Simulation summary

PET-OMAD-S (machine-learned potential) gives InMgSb (R3m) (remark: without LO-TO splitting) a highest-frequency Γ mode without LO–TO splitting of 234 1/cm. PET-OMat-S (machine-learned potential) predicts that InNiGaF$_{6}$ (P312) (remark: without LO-TO splitting) has a highest-frequency Γ mode without LO–TO splitting of 474 1/cm. PET-OMat-S (machine-learned potential) gives RhPt$_{3}$ (Pm$\bar{3}$m) (-1.2% biaxial strain in the (001) plane) (remark: without LO-TO splitting) a highest-frequency Γ mode without LO–TO splitting of 201 1/cm. PET-OMat-S (machine-learned potential) predicts that Ni$_{2}$AgAl$_{4}$ (I4mm) (remark: without LO-TO splitting) has a highest-frequency Γ mode without LO–TO splitting of 413 1/cm. SevenNet-l3i5 (machine-learned potential) predicts that WSn$_{3}$S$_{4}$Se$_{4}$ (R3m) (remark: without LO-TO splitting) has a highest-frequency Γ mode without LO–TO splitting of 315 1/cm. GGA-PBEsol gives Hg$_{2}$InAlCl$_{4}$ (Cm) (remark: without LO-TO splitting) a highest-frequency Γ mode without LO–TO splitting of 489 1/cm. GGA-PBEsol predicts that RbNaMnH6 (F-43m) (remark: without LO-TO splitting) has a highest-frequency Γ mode without LO–TO splitting of 1709 1/cm. r²SCAN predicts that CaZn$_{2}$Bi$_{2}$ (P$\bar{3}$m1) (remark: without LO-TO splitting) has a highest-frequency Γ mode without LO–TO splitting of 175 1/cm. WC predicts that AgCu2PTe4 (I-42m) (remark: without LO-TO splitting) has a highest-frequency Γ mode without LO–TO splitting of 295 1/cm. GGA-PBEsol predicts that NbRu$_{4}$Al$_{3}$ (Cmmm) (remark: without LO-TO splitting) has a highest-frequency Γ mode without LO–TO splitting of 365 1/cm. GGA-PBEsol predicts that ZrRuCoIn (F$\bar{4}$3m) (remark: without LO-TO splitting) has a highest-frequency Γ mode without LO–TO splitting of 208 1/cm. SevenNet-0 (machine-learned potential) predicts that Ba$_{2}$SrZr$_{3}$O$_{9}$ (Pmm2) (remark: without LO-TO splitting) has a highest-frequency Γ mode without LO–TO splitting of 753 1/cm. r²SCAN predicts that ScAl$_{3}$C$_{3}$ (P6$_{3}$/mmc) (remark: without LO-TO splitting) has a highest-frequency Γ mode without LO–TO splitting of 830 1/cm. DFT-LDA gives RbZnP (P$\bar{6}$m2) (remark: without LO-TO splitting) a highest-frequency Γ mode without LO–TO splitting of 334 1/cm. SevenNet-0 (machine-learned potential) gives Mg$_{2}$Cd$_{3}$ZnS$_{6}$ (P2/m) (remark: without LO-TO splitting) a highest-frequency Γ mode without LO–TO splitting of 305 1/cm. PET-OMAD-S (machine-learned potential) gives Mg$_{2}$GeSiN$_{4}$ (I$\bar{4}$) (remark: without LO-TO splitting) a highest-frequency Γ mode without LO–TO splitting of 799 1/cm.